rhodium monosilicide (Pnma), Re incorporated on the Si sublattice (Re_Si), element-rich limits at μ_i = μ_i(pure element) or where a vacancy formation energy reaches zero, other compounds neglected by PBEsol on r2SCAN geometries (remark: not checked against measurements) → solution energy (Rh-rich, Re from bulk Re) 2.71 eV, solution energy (Si-rich, Re from bulk Re) 4.48 eV
zirconium(IV) carbide (Fm-3m), Os incorporated on the Zr sublattice (Os_Zr), element-rich limits at μ_i = μ_i(pure element) or where a vacancy formation energy reaches zero, other compounds neglected by optB86b-vdW on r2SCAN geometries (remark: not checked against measurements) → solution energy (Zr-rich, Os from bulk Os) 3.47 eV, solution energy (C-rich, Os from bulk Os) 2.29 eV
trinickel silicide (Pm-3m), Ti incorporated on the Ni sublattice (Ti_Ni) by optB86b-vdW on r2SCAN geometries (remark: not checked against measurements) → solution energy (against bulk Ti and bulk Ni) -0.15 eV
added Ni atom in a-LaAlO3, charge state q = -1, electron chemical potential at midgap, average over the cells' most stable sites by PBEsol on r2SCAN geometries (remark: not checked against measurements; a learned potential made the glass; charge or spin leaves the guest in some cells) → solution energy (against bulk Ni) 3.33 eV, solution energy (against a free Ni atom) -2.13 eV